PBEsol on HSE06 geometries run on alpha-quartz GeO2 [P3121], Hf on Ge's site, charge +1, spin 1/2, about C1 symmetry finished: total spin population on the Ge atoms = -0.02 electrons, total spin population on the Hf atoms = -0.02 electrons, total spin population on the O atoms = 1.03 electrons
HSE06 run on Ge, vanadium interstitial defect, measured lattice parameter, q = +1, total spin 2, roughly tetrahedral (Td) (remark: a mean over unlike nuclei or directions) finished: total spin population on the Ge atoms = 0.91 electrons, total spin population on the V atoms = 3.09 electrons
PBEsol on HSE06 geometries run on α-quartz SiO2 [P3221], Ge on Si's site next to Mg on Si's site, charge -1, spin 1/2, about C1 symmetry (remark: HSE06, which gave the structure, may spread the hole too far) finished: total spin population on the Ge atoms = 0.00 electrons, total spin population on the Mg atoms = -0.01 electrons, total spin population on the O atoms = 1.00 electrons, total spin population on the Si atoms = 0.00 electrons